First-principles data

| Crystal | Symmetry | System | Functional | Remark | Formation energy [eV atom⁻¹] |
|---|---|---|---|---|---|
| TaNbN<sub>2</sub> | Pc | - | GGA-PBEsol | - | -1.34 |
| ε-InSe | - | nanosheet, 1L | DFT-LDA | doubtful: it includes the strain energy of another functional's geometry | -0.43 |